Computed values

BiScTeO$_6$ (P$\bar{3}$1c), T = 300 K | r2SCAN | phonon thermal conductivity along the a axis 3.7 W/(m K) | κ$_L$ along b 3.7 W/(m K) | lattice thermal conductivity κ$_l$ in the c direction 3.3 W/(m K)
KSeO2F (P21/m), holes | HSE06 with spin–orbit coupling | thermoelectric power at room temperature and a carrier density of 1e+18 cm⁻³ 696 μV K⁻¹ | thermoelectric power at room temperature and a carrier density of 1e+19 cm⁻³ 498 μV K⁻¹ | thermoelectric power at room temperature and a carrier density of 1e+20 cm⁻³ 301 μV K⁻¹ | thermoelectric power at room temperature and a carrier density of 1e+21 cm⁻³ 122 μV K⁻¹